Calculated properties

Crystal  Space group  Case  Method  Result
AuPS2  Pm, no. 6  under biaxial strain of -1% in the (100) plane  rev-vdW-DF2  E_strained − E_unstrained 1.662 meV/atom; mean in-plane stress σ∥ (positive = tensile) -1.204 GPa
BaAg2InSn  I-4m2  -  r²SCAN  resistivity ρ at 300 K 26 μΩ-cm
InAl3P2As2  Amm2, no. 38  -  GFN1-xTB (tight binding)  average volume per atom 23 Å^3/atom
Bi2SeTe2  C2/m, no. 12  -  optB88-vdW  highest Γ-point phonon frequency of the simulation cell 146.3 cm-1